Computed values

When Mo(CO)6 adsorbate on the (110) face of fluorinated rutile TiO2, 5.2 terminal F/nm² and 5.2 bridging F/nm² (molecular adsorption, coverage 0.87 nm⁻²) is calculated with r²SCAN+rVV10 (remark: the gap nearly closes, so it's sensitive to the cell and method; the surface is metastable, as it has a lower form), the surface deformation energy is 0.01 eV, the E(adsorbate in adsorbed geometry) − E(relaxed free adsorbate) is 0.01 eV, the adsorbate-slab interaction energy, excluding deformation energies is -0.52 eV and the change in nonlocal dispersion energy on adsorption is -0.35 eV. When Hf(NMe2)4 adsorbed on fluorinated monoclinic ZrO2(001), with 7.5 bridging F per nm² (adsorbed without dissociation, 0.93/nm²) is calculated with r²SCAN+rVV10, the surface deformation energy is 1.26 eV, the E(adsorbate in adsorbed geometry) − E(relaxed free adsorbate) is 2.54 eV, the adsorbate-slab interaction energy, excluding deformation energies is -7.09 eV and the change in nonlocal dispersion energy on adsorption is -1.12 eV. When acetylacetone (enol) adsorbed on GaN(10-10), with one NH2 on each top Ga and one H on each top N (coverage 1.01 per nm², intact) is calculated with r²SCAN+rVV10 (remark: at best metastable, as a reacted form is lower in r2SCAN+rVV10), the surface deformation energy is 0.07 eV, the E(adsorbate in adsorbed geometry) − E(relaxed free adsorbate) is 0.01 eV, the adsorbate-slab interaction energy, excluding deformation energies is -0.69 eV and the change in nonlocal dispersion energy on adsorption is -0.36 eV. We ran r²SCAN+rVV10 on trimethylchlorosilane adsorbed on clean IrO$_{2}$(110) (adsorbed without dissociation, 0.83/nm²) (remark: the thin slab distorts; at best metastable, as a reacted form is lower in r2SCAN+rVV10) and found that its surface deformation energy is 0.17 eV, its E(adsorbate in adsorbed geometry) − E(relaxed free adsorbate) is 0.26 eV, its adsorbate-slab interaction energy, excluding deformation energies is -2.59 eV and its change in nonlocal dispersion energy on adsorption is -0.56 eV. We ran r²SCAN+rVV10 on hexafluoroacetylacetone (enol) adsorbed on bare wurtzite ZnO(10-10) (adsorbed without dissociation, 0.75/nm²) (remark: at best metastable, as a reacted form is lower in r2SCAN+rVV10) and found that its surface deformation energy is 1.32 eV, its E(adsorbate in adsorbed geometry) − E(relaxed free adsorbate) is 2.51 eV, its adsorbate-slab interaction energy, excluding deformation energies is -5.84 eV and its change in nonlocal dispersion energy on adsorption is -0.60 eV. We ran r²SCAN+rVV10 on BCl3 adsorbed on Ge(111), with one H on each top Ge atom (coverage 0.80 per nm², intact) and found that its surface deformation energy is 0.00 eV, its E(adsorbate in adsorbed geometry) − E(relaxed free adsorbate) is 0.00 eV, its adsorbate-slab interaction energy, excluding deformation energies is -0.25 eV, its change in nonlocal dispersion energy on adsorption is -0.20 eV, its change in zero-point energy upon adsorption is 0.01 eV and its highest harmonic wavenumber of the adsorbate is 946 cm^-1. When TaCl5 adsorbed on bare Cu(100) (coverage 0.99 per nm², intact) is calculated with r²SCAN+rVV10, the surface deformation energy is 0.08 eV, the E(adsorbate in adsorbed geometry) − E(relaxed free adsorbate) is 1.67 eV, the adsorbate-slab interaction energy, excluding deformation energies is -3.96 eV, the change in nonlocal dispersion energy on adsorption is -0.78 eV, the change in zero-point energy upon adsorption is 0.00 eV and the highest harmonic wavenumber of the adsorbate is 349 cm^-1. When Zr(NMe2)4 adsorbed on 4H-SiC(0001), with one H on each top Si atom (adsorbed without dissociation, 1.02/nm²) is calculated with r²SCAN+rVV10, the surface deformation energy is 0.00 eV, the E(adsorbate in adsorbed geometry) − E(relaxed free adsorbate) is 0.07 eV, the adsorbate-slab interaction energy, excluding deformation energies is -0.62 eV and the change in nonlocal dispersion energy on adsorption is -0.58 eV.